Simulation summary

Within r²SCAN+rVV10, BaEuPBr (R3m) is found to have a reflectance (450 nm) of 24 %, a reflectance (550 nm) of 21 %, a reflectance (633 nm) of 22 % and a reflectance (650 nm) of 22 %.

Within DFT-r2SCAN, WMoNiRu (Pmmm) is found to have a reflectance (450 nm) of 65 %, a reflectance (550 nm) of 62 %, a reflectance (633 nm) of 63 % and a reflectance (650 nm) of 63 %.

Within DFT-r2SCAN, Co2GeSi (P2_1) is found to have a reflectance (450 nm) of 37 %, a reflectance (550 nm) of 47 %, a reflectance (633 nm) of 49 % and a reflectance (650 nm) of 48 %.

Within DFT-r2SCAN, T2-W5SiB2 is found to have a reflectance (450 nm) of 49 %, a reflectance (550 nm) of 64 %, a reflectance (633 nm) of 69 % and a reflectance (650 nm) of 70 %.